DFT results

rock-salt HoAs (100) on orthorhombic TaVO<sub>5</sub> (100); r2SCAN+rVV10; shortest distance across 2.18 Å; interface dipole -1.92 eV
I-42d CuAlS2(101) on I-42d CuGaS2(101), fit 2; hybrid DFT (HSE06) (remark: not checked against measurements); valence offset (film less substrate) -0.24 eV; conduction offset (film less substrate) 0.70 eV
cubic Lu<sub>2</sub>O<sub>3</sub> (100) on tetragonal AgTaF<sub>6</sub> (001); r2SCAN+rVV10; work of separation 1.95 J/m²; shortest distance across 1.84 Å; interface dipole -0.33 eV
GaP0.8125Sb0.1875/Al0.0625Ga0.9375As on GaAs(001); HSE06+SOC; electron barrier from the first layer into the second -0.135 eV; hole barrier from the first layer into the second 0.046 eV; calculated first layer's gap 1.463 eV; calculated second layer's gap 1.373 eV